crystal & space group & method & result \\
\hline
Ag2SnSSe2 & Cmc21 & GGA-PBEsol & shear modulus (Hill average) 13.36 GPa; Young's modulus (Hill average) 36.90 GPa; Poisson's ratio (Hill average) 0.382; longitudinal speed of sound in a polycrystal 3.511 km/s; transverse speed of sound in a polycrystal 1.537 km/s; elastic Debye temperature 175.1 K \\
Ga6P4AsSb & P3m1 & GGA-PBEsol & shear modulus (Hill average) 41.59 GPa; Young's modulus (Hill average) 104.8 GPa; elastic constant C11 129.8 GPa; elastic constant C12 49.62 GPa; elastic constant C13 34.09 GPa; elastic constant C33 160.8 GPa \\
BiIn$_{2}$SbTe$_{4}$ & P2/m, No. 10 & GGA-PBEsol & shear modulus (Hill average) 23.77 GPa; Young's modulus (Hill average) 58.84 GPa; Poisson's ratio (Hill average) 0.238; longitudinal speed of sound in a polycrystal 3.128 km/s; transverse speed of sound in a polycrystal 1.835 km/s; elastic Debye temperature 191.8 K \\
AuCs$_{3}$K$_{2}$Sb$_{2}$ & R$\bar{3}$m, No. 166 & GGA-PBEsol & shear modulus (Hill average) 8.57 GPa; Young's modulus (Hill average) 21.90 GPa; elastic constant C11 31.49 GPa; elastic constant C12 11.33 GPa; elastic constant C13 5.24 GPa \\
ZnAl3 & Cmmm & MACE-MPA-0 (machine-learned potential) & shear modulus (Hill average) 19.96 GPa; Young's modulus (Hill average) 54.91 GPa; Poisson's ratio (Hill average) 0.375; longitudinal speed of sound in a polycrystal 5.174 km/s; transverse speed of sound in a polycrystal 2.311 km/s; elastic Debye temperature 306.5 K \\
LiZrRhSi & F-43m & DFT-LDA & shear modulus (Hill average) 79.00 GPa; Young's modulus (Hill average) 204.4 GPa; elastic constant C11 234.0 GPa; elastic constant C12 130.8 GPa; elastic constant C44 105.1 GPa \\
BaIn2 & P6/mmm & PET-OMat-S (machine-learned potential) & shear modulus (Hill average) 12.90 GPa; Young's modulus (Hill average) 33.32 GPa; elastic constant C11 58.30 GPa; elastic constant C12 19.46 GPa; elastic constant C13 23.28 GPa; elastic constant C33 23.11 GPa \\
BeCuAgGeSe4 & I-4 & GGA-PBEsol & shear modulus (Hill average) 24.62 GPa; Young's modulus (Hill average) 65.80 GPa; highest zone-centre vibration of the computed cell 485.9 cm⁻¹; energy of mixing from BeCu2GeSe4 and BeAg2GeSe4 in the I-42m structure 10.65 meV/atom; Poisson's ratio (Hill average) 0.336; longitudinal speed of sound in a polycrystal 4.239 km/s \\
GeHfO$_{8}$Pb$_{2}$ & Cmmm, No. 65 & PET-OMAD-S (machine-learned potential) & shear modulus (Hill average) 40.61 GPa; Young's modulus (Hill average) 112.8 GPa; Poisson's ratio (Hill average) 0.388; longitudinal speed of sound in a polycrystal 5.029 km/s; transverse speed of sound in a polycrystal 2.149 km/s; elastic Debye temperature 311.7 K \\
GaMoO$_{4}$ & I4$_{1}$md, No. 109 & PET-OMat-S (machine-learned potential) & shear modulus (Hill average) 90.79 GPa; Young's modulus (Hill average) 236.2 GPa; elastic constant C11 371.7 GPa; elastic constant C12 51.67 GPa; elastic constant C13 146.6 GPa; elastic constant C33 356.8 GPa \\
B$_{2}$MoNb & Pmc2$_{1}$, No. 26 & PET-OMat-S (machine-learned potential) & shear modulus (Hill average) 171.0 GPa; Young's modulus (Hill average) 423.4 GPa; Poisson's ratio (Hill average) 0.238; longitudinal speed of sound in a polycrystal 7.907 km/s; transverse speed of sound in a polycrystal 4.635 km/s; elastic Debye temperature 688.3 K \\
As$_{2}$Ca & P2$_{1}$/m, No. 11 & PET-OMAD-S (machine-learned potential) & shear modulus (Hill average) 29.89 GPa; Young's modulus (Hill average) 75.23 GPa; Poisson's ratio (Hill average) 0.258; longitudinal speed of sound in a polycrystal 4.371 km/s; transverse speed of sound in a polycrystal 2.495 km/s; elastic Debye temperature 295.1 K \\
Al$_{3}$Co$_{2}$W & P4/mmm, No. 123 & PET-OMAD-S (machine-learned potential) & shear modulus (Hill average) 91.44 GPa; Young's modulus (Hill average) 235.9 GPa; elastic constant C11 319.7 GPa; elastic constant C12 109.8 GPa; elastic constant C13 158.7 GPa; elastic constant C33 207.3 GPa \\
Hf$_{2}$N$_{4}$NbZr & P3m1, No. 156 & MACE-MPA-0 (machine-learned potential) & shear modulus (Hill average) 160.7 GPa; Young's modulus (Hill average) 406.4 GPa; elastic constant C11 515.5 GPa; elastic constant C12 167.5 GPa; elastic constant C13 174.2 GPa; elastic constant C33 529.5 GPa \\
Ba2SrPbTe4 & P2/m & PET-MAD-S 1.6 (machine-learned potential) & shear modulus (Hill average) 19.93 GPa; Young's modulus (Hill average) 50.16 GPa; Poisson's ratio (Hill average) 0.258; longitudinal speed of sound in a polycrystal 3.290 km/s; transverse speed of sound in a polycrystal 1.878 km/s; elastic Debye temperature 182.2 K \\
GeRu$_{2}$Ti & P4/mmm, No. 123 & PET-OMAD-S (machine-learned potential) & shear modulus (Hill average) 117.4 GPa; Young's modulus (Hill average) 299.4 GPa; elastic constant C11 368.4 GPa; elastic constant C12 170.8 GPa; elastic constant C13 128.9 GPa; elastic constant C33 404.9 GPa \\
AuSiSr & P6$_{3}$/mmc, No. 194 & MACE-MPA-0 (machine-learned potential) & shear modulus (Hill average) 29.20 GPa; Young's modulus (Hill average) 74.16 GPa; elastic constant C11 108.1 GPa; elastic constant C12 43.57 GPa; elastic constant C13 32.93 GPa; elastic constant C33 66.08 GPa \\
Hg5S4Te & R3m & Stillinger-Weber (force field) & shear modulus (Hill average) 20.13 GPa; Young's modulus (Hill average) 54.48 GPa; elastic constant C11 88.17 GPa; elastic constant C12 49.44 GPa; elastic constant C13 46.15 GPa; elastic constant C33 96.60 GPa \\
Co$_{2}$Ir$_{2}$Ni & Cm, No. 8 & PET-OMat-S (machine-learned potential) & shear modulus (Hill average) 123.0 GPa; Young's modulus (Hill average) 306.6 GPa; highest zone-centre vibration of the computed cell 232.1 cm⁻¹; energy of mixing from Ir4Ni and Co4Ni in the I4/m structure 15.01 meV/atom; Poisson's ratio (Hill average) 0.247; longitudinal speed of sound in a polycrystal 4.919 km/s \\
Br$_{6}$Ca$_{2}$InK & R3, No. 146 & GGA-PBEsol & shear modulus (Hill average) 7.34 GPa; Young's modulus (Hill average) 19.75 GPa; elastic constant C11 34.62 GPa; elastic constant C12 21.54 GPa; elastic constant C13 16.36 GPa \\
Hg$_{3}$STe$_{2}$ & P6$_{3}$mc, No. 186 & GGA-PBEsol & shear modulus (Hill average) 12.82 GPa; Young's modulus (Hill average) 35.11 GPa; elastic constant C11 61.28 GPa; elastic constant C12 38.98 GPa; elastic constant C13 31.78 GPa; elastic constant C33 77.96 GPa \\
Cd$_{4}$SeTe$_{5}$Zn$_{2}$ & P3m1, No. 156 & PET-MAD-S 1.6 (machine-learned potential) & shear modulus (Hill average) 15.34 GPa; Young's modulus (Hill average) 40.98 GPa; elastic constant C11 66.03 GPa; elastic constant C12 29.23 GPa; elastic constant C13 27.15 GPa; elastic constant C33 76.43 GPa \\
SrWO4 & P2/c & PET-OMAD-S (machine-learned potential) & shear modulus (Hill average) 39.21 GPa; Young's modulus (Hill average) 101.9 GPa; Poisson's ratio (Hill average) 0.299; longitudinal speed of sound in a polycrystal 4.503 km/s; transverse speed of sound in a polycrystal 2.411 km/s; elastic Debye temperature 334.5 K \\
CsNdO$_{2}$ & R$\bar{3}$m, No. 166 & SevenNet-l3i5 (machine-learned potential) & shear modulus (Hill average) 35.32 GPa; Young's modulus (Hill average) 90.84 GPa; elastic constant C11 153.5 GPa; elastic constant C12 53.22 GPa; elastic constant C13 29.35 GPa; elastic constant C33 117.4 GPa \\